First-principles data

Calculations on Ta4NbCr3C4 in Pm (+5.4% shear deformation between [001] and [010]) with r2SCAN yield an average DOS within approximately ±0.4 eV of the Fermi level of 0.536 states/eV per atom, an E_strain of 18.63 meV atom⁻¹ and a shear stress τ of 8.908 GPa.
Calculations on Ta2Nb2CN3 in I4/mmm with PET-OMAD-S (machine-learned potential) (remark: without LO-TO splitting) yield a highest optical phonon frequency at Γ of 710 cm-1.
Calculations on HfNbNO3 in P21 (-1% biaxial strain in the (001) plane) with r2SCAN yield an atomic volume of 11.0 Å³ per atom.
Calculations on SrSnTi2Se6 in P4/mmm (at 1.5 GPa) with PBE yield a unit-cell parameter a of 4.970 Å, a cell length c of 9.932 Å, a density of 5.253 g/cm^3, a mean distance to the closest neighbouring atom of 2.685 Å, a d_min(Sr–first shell) of 3.514 Å and a first-shell Sr bond distance (max.) of 3.559 Å.
With PET-MAD-S 1.6+D3(BJ) (machine-learned potential), we obtain for Sc5InN6 in C2/m a formation energy per atom of -1.92 eV per atom.
Calculations on HfZrO4 in Pc (-3% biaxial strain in the (001) plane) with PBEsol yield a unit-cell parameter a of 4.876 Å, a length of lattice vector b of 5.073 Å, a cell length c of 5.157 Å, a density of 8.688 g/cm^3, a mean distance to the closest neighbouring atom of 2.036 Å and a d_min(Hf–first shell) of 1.998 Å.
Calculations on Ba2YCu3O8 in P4/mmm (at 4 GPa) with r2SCAN yield an average DOS within approximately ±0.4 eV of the Fermi level of 0.427 states/eV per atom.
With PBE, we obtain for a sheet of VSe2 (+2.4% biaxial strain in its plane) (remark: not the ground state; doubtful) a total magnetic moment per atom of 0.28 μB per atom.